First-principles data

| formula | system | theory | remark | result |
|---|---|---|---|---|
| polar orthorhombic (Pca21) ZrO2 with Sc on 6.25% of the cation sites and W on 3.12% of the cation sites | stress-free, one quasi-random Zr29Sc2WO64 cell, uniform polarization reversal with the polar and spacer layers swapping roles | r2SCAN meta-GGA | not checked against measurements | energy of the polarization-reversed state with respect to the starting state, for a fixed dopant arrangement 1.7 meV per formula unit; spontaneous polarisation along c, taken as half the switched charge 50.7 μC/cm2 |
| ferroelectric Pca21-phase ZrO2 with uncompensated V_O (3.12% of O sites) | (001) film at +2% biaxial strain, Zr32O62 cell, uniform polarization reversal through the tetragonal structure | DFT-LDA | not checked against measurements; an electronic state is unsure; the tetragonal structure is distorted | energy of the polarization-reversed state with respect to the starting state, for a fixed dopant arrangement 0.3 meV per formula unit |